DFT results

With r²SCAN, we obtain for Zr2Ni9Zn intermetallic [P4/mmm] a magnetization M of 0.10 μ_B/atom.
With r²SCAN, we obtain for Ba2Pd6SnSi (barium palladium tin silicide) [C2/m] a mean net atomic charge of Ba from Bader analysis of 1.34 e, a mean net atomic charge of Pd from Bader analysis of -0.60 e, a mean net atomic charge of Sn from Bader analysis of 0.23 e and a mean net atomic charge of Si from Bader analysis of 0.69 e.
Calculations on BaW16O42(P2O7)2 [C2/m] with r2SCAN+U yield an interband ε2 at 3 eV of 0.06 and an interband ε2 at 5 eV of 6.2.
Calculations on Cs2S3 (cesium sulfide) [Cmc21] with r2SCAN+rVV10 shifted to the HSE06 gap yield a refractive index for 589 nm light polarised parallel to the a-axis of 2.24, an index of refraction along b at a wavelength of 589 nm of 1.93 and a refractive index n in the crystallographic c direction at λ = 589 nm of 2.02.
With r2SCAN+rVV10, we obtain for TlS3Br [P-1] a formation energy of -0.35 eV atom⁻¹.
With r2SCAN+rVV10, we obtain for PbIn2Cl4 [Pbam] a mh* along a of 0.40 m_e, a mh* along c of 0.41 m_e and a hole effective mass along the b axis of 0.92 m_e.
With r²SCAN, we obtain for La2Pd2Sb (lanthanum palladium antimonide) [P4/mbm] a bare plasma frequency ωpl of 3.16 eV, a √⟨v_F²⟩ of 3.79 ×10⁵ m/s, a ρ·λ of 19.9 ×10⁻¹⁶ Ω m², a ħω_p,min of 2.63 eV, a Drude plasma energy (maximum over directions) of 3.39 eV and a resistivity scaling figure of merit ρλ for the best axis of 16.4 ×10⁻¹⁶ Ω m².
Calculations on Ba2CeNbO6 [C2/m] with r2SCAN+U yield a 4d-projected electron count per Nb site in the occupied bands of 2.5, a normalized first moment of the occupied Nb 4d projected density of states about the VBM of -6.05 eV, a 2p-projected electron count per O site in the occupied bands of 5.0 and a normalized first moment of the occupied O 2p projected density of states about the VBM of -4.52 eV.
Calculations on Ba2AgZn3Ge4 [P-4m2] with r²SCAN yield a resistivity–mean free path product along the worst axis of 37.1 ×10⁻¹⁶ Ω m².
With r²SCAN, we obtain for BaPdPtGa3 [Cmcm] an average volume of barium atoms by Bader partitioning of 28.5 Å³, an average volume of palladium atoms by Bader partitioning of 22.8 Å³, an average volume of platinum atoms by Bader partitioning of 28.9 Å³ and an average volume of gallium atoms by Bader partitioning of 19.3 Å³.
With r²SCAN, we obtain for Sc2TiPd3 [Cmmm] a resistivity–mean free path product along the worst axis of 19.9 ×10⁻¹⁶ Ω m².
With r²SCAN, we obtain for Sr2Pt4In3Ga [P-4m2] a N_4d(EF) of Sr in states/(eV·Sr atom) of 0.36, a N_5d(EF) of Pt in states/(eV·Pt atom) of 0.26, a N_5s(EF) of In in states/(eV·In atom) of 0.094, a N_5p(EF) of In in states/(eV·In atom) of 0.42, a N_4s(EF) of Ga in states/(eV·Ga atom) of 0.058 and a N_4p(EF) of Ga in states/(eV·Ga atom) of 0.54.
Calculations on C18H15ClO4 [P21] with r2SCAN+rVV10 yield a Vzz(Cl) of 34.6 ×10²¹ V/m², a ηQ(Cl) of 0.15, an absolute value of the nuclear quadrupole coupling constant of chlorine of 68.3 MHz and a max. NQR freq. (Cl) of 34.3 MHz.
Calculations on SrFeSi [P4/nmm] with r2SCAN+rVV10 yield a Vzz(Si) of 1.91 ×10²¹ V/m² and a ηQ(Si) of 0.05.
Calculations on TiPd2Au6 intermetallic [C2/m] with r²SCAN yield a resistivity–mean free path product along the worst axis of 18.1 ×10⁻¹⁶ Ω m².
With r2SCAN+rVV10, we obtain for K4(CO3)2·3H2O [C2/c] a bulk elastic modulus of 38 GPa.
Calculations on Ti2CoIr2AgAl2 [P-4m2] with r²SCAN yield a largest on-site spin moment (sphere-integrated) of 1.63 μ_B.
Calculations on SrLaAl4 [F-43m] with r²SCAN yield a formation energy of -0.40 eV atom⁻¹.
With r²SCAN, we obtain for K2RaF4 (potassium radium fluoride) [I41/amd] an in-plane electron effective mass m*ab of 0.52 m_e and an electron mass parallel to the c-axis of 0.55 m_e.
Calculations on URu4B4 (uranium ruthenium boride) [I41/acd] with r²SCAN yield a DOS at EF with SOC of 0.14 per eV per atom.
Calculations on Rb3HgMn2Br9 [P-3m1] with r2SCAN+U+rVV10 yield an in-plane electron effective mass m*ab of 0.24 m_e and an electron mass parallel to the c-axis of 0.30 m_e.
Calculations on Y3ZnTe2 [Immm] with r2SCAN+rVV10 yield an average volume of yttrium atoms by Bader partitioning of 17.6 Å³, an average volume of zinc atoms by Bader partitioning of 34.7 Å³ and an average volume of tellurium atoms by Bader partitioning of 39.5 Å³.
With r²SCAN, we obtain for Cs3LiSn4 [Cmcm] a mean net atomic charge of Cs from Bader analysis of 0.71 e, a mean net atomic charge of Li from Bader analysis of 0.87 e and a mean net atomic charge of Sn from Bader analysis of -0.75 e.
With r2SCAN+U, we obtain for Cs2PuTa3O12 (cesium plutonium tantalum oxide) [R-3m] a Vzz(Cs) of 0.179 ×10²¹ V/m², a ηQ(Cs) of 0.00, an absolute value of the nuclear quadrupole coupling constant of cesium of 0.015 MHz, a max. NQR freq. (Cs) of 0.003 MHz, a Vzz(Ta) of 34.0 ×10²¹ V/m² and a ηQ(Ta) of 0.13.